Computed values

Formula  Space group  Case  Theory  E<sub>vac</sub> − E<sub>CBM</sub> [eV]
In5P3As2  R3m  (11-20) surface, 8.4 Å film  PBEsol+D3(BJ)  3.84